Computed values

α-quartz SiO2 (P3221), B on Si's site next to F on O's site, charge -1, spin 1/2, about C1 symmetry, nucleus: O with 2 Si at 1.60 to 1.65 Å, 1.65 Å from the atom with the most spin, the higher in isotropic coupling's size of 2 such by DD-PBE0 on HSE06 geometries (remark: this charge is never the stable one) → ¹⁷O hyperfine coupling (A$_{xx}$ + A$_{yy}$ + A$_{zz}$)/3 -59.4 MHz, oxygen-17 anisotropic hyperfine constant b, defined by A∥ = a + 2b -5.47 MHz, ¹⁷O nuclear quadrupole coupling e²Qq/h -5.64 MHz, site spin magnetisation (Voronoi-cell integration) 0.037 electrons